First-principles data

NaScCl4 [P2/m] by HSE06+D3 → theoretical least direct gap 4.70 eV, density 2.44 g/cm³
Ba3AsBr3 [P2/m] by r²SCAN+rVV10 → formation energy -2.14 eV/atom